First-principles data

crystal	space group	method	result
KHf2(PO4)3	R-3c, No. 167	r2SCAN shifted to the HSE06 gap	long-wavelength index of refraction 1.63; optical permittivity ε_opt 2.66; index of refraction n for 589 nm light 1.65; Δn(λ → ∞) 0.017; Δn at 589 nm 0.018; Abbe coefficient 60
Rb2Li2US4	C2/m, No. 12	r2SCAN+rVV10 shifted to the HSE06 gap	long-wavelength index of refraction 2.02; optical permittivity ε_opt 4.07; index of refraction n for 589 nm light 2.09; Δn(λ → ∞) 0.113; Δn at 589 nm 0.150; Abbe coefficient 17
Ac2SnI2	R-3m, No. 166	r2SCAN+rVV10 shifted to the HSE06 gap	long-wavelength index of refraction 3.23; optical permittivity ε_opt 10.5; index of refraction n for 589 nm light 2.95; Δn(λ → ∞) 0.709; Δn at 589 nm 0.650; threshold energy for direct absorption of 1 per micrometer 0.85 eV
PbScO2F	P4mm	r2SCAN shifted to the HSE06 gap	long-wavelength index of refraction 2.10; optical permittivity ε_opt 4.43; index of refraction n for 589 nm light 2.17; Δn(λ → ∞) 0.133; Δn at 589 nm 0.137; Abbe coefficient 23